Au2InSn (Pmmn) (started as Pmmn) was studied in r²SCAN, where its density of states within about 0.2 eV of the Fermi energy equals 0.307 states/eV per atom.

Ca3MgMo4O16 (C2) (+3% shear strain between [001] and [010]) was studied in r²SCAN (remark: doubtful), where its CBM effective mass equals 5.14 m0.

Within MACE-MPA-0 (machine-learned potential), rhombohedral ZrTa3CrN5 (R3m, rhombohedral) is found to have a mean atomic volume of 10.7 A^3/atom.

Within r2SCAN+rVV10, trigonal Ru6Rh4CuNi (P3m1, trigonal) is found to have a density of states within about 0.4 eV of the Fermi energy of 1.095 states/eV per atom.